With DFT (PBEsol), we obtain for the band of the antisymmetric deformation of SnH3 bonded to Ge (2 modes per cell) at the reacting site after the step SnH4(g) → SnH3* + H* (at neighbouring atoms of two dimers in one row (bare Ge and bare Ge)) on (2×1) reconstruction of clean Si(001) (A_cell = 2.4 nm²) (remark: not checked against measurements; the product may have lower forms; rough, from few k-points) an absolute IR intensity A per cell (E ∥ surface, both directions summed) of 120 km/mol.
Calculations on the band of the torsion of OH bonded to Si (one mode per cell) at the reacting site after the step O-SiMe3* + HfCl4 → O-HfCl3* + SiMe3Cl (earlier: SiMe3(NMe2) binds at O-H and loses NMe2 as HNMe2) on (101)-oriented alpha-cristobalite SiO2 with 4.9 Q3 Si-OH surface sites per nm² (A_cell = 1.6 nm²) with DFT (PBEsol) (remark: not checked against measurements; the product may have lower forms) yield an infrared intensity per cell for polarization perpendicular to the surface of 4.5 km/mol.
With DFT (PBEsol), we obtain for the band of the Ga-O stretch of O bonded to Ga and Si (mixed with the Si-O stretch of O bonded to Ga and Si; symmetric Si-C stretch of CH3 bonded to Si; one mode per cell) at the reacting site after the step O-H* + SiMe3(NMe2) → O-SiMe3* + HNMe2 on InGaZnO4 (amorphous, surface OH: 6.9 nm⁻²) (A_cell = 1.2 nm²) (remark: not checked against measurements; one small patch, and a learned potential made the glass; the product may have lower forms) an infrared intensity per cell for polarization perpendicular to the surface of 7.0 km/mol.
Calculations on the band of the bend of CH bonded to two C and Mo (mixed with the C-C stretch of CH bonded to two C and Mo; the higher in wavenumber of 2 such; one mode per cell) at the reacting site before the step C5H5* + H* → CpH (earlier: CpH dissociates at a bond to H) on clean Mo(110) surface (A_cell = 1.1 nm²) with rev-vdW-DF2 (remark: not checked against measurements) yield an infrared intensity per cell for polarization perpendicular to the surface of 0.0 km/mol.